Computed values

r2SCAN+rVV10 run on AlCdGeAs3 (I-42d) finished: net magnetic moment μ = 0.00 μB per atom
DFT (r2SCAN) run on CaGe2Bi2 (P21/m) finished: E_f = -0.33 eV/atom
DFT (r2SCAN) run on SrPd3Si5 (Pmmn) finished: E_f = -0.43 eV/atom
spin-polarised G0W0 from HSE06 (with r2SCAN+U's spin-orbit coupling added) run on Cu2MnSnO4 (C2/m), start: HSE06 finished: G0W0(HSE06) quasiparticle gap including SOC = 2.39 eV, conduction-band-edge exchange splitting ΔEex (G₀W₀/HSE06 + SOC) = 0.00 eV, energy of the lowest unoccupied d state above the CBM (G0W0 on HSE06, with SOC) = 2.68 eV